formula; system; theory; remark; ¹⁷O quadrupolar coupling constant C_Q [MHz]
amorphous InGaZnO4; "O atom (bonded to 2 In and 2 Zn; 3.78 Å from the defect) at an O vacancy holding one H (charge +1; as H on metal; the missing O was bonded to 1 In, 1 Ga and 1 Zn; nearest metals Ga at 2.0 Å, In at 2.3 Å, Zn at 2.5 Å, Ga at 2.8 Å and Ga at 3.2 Å)"; LAK on r2SCAN geometries; "such values missed their lab check; a learned potential made the glass"; -1.73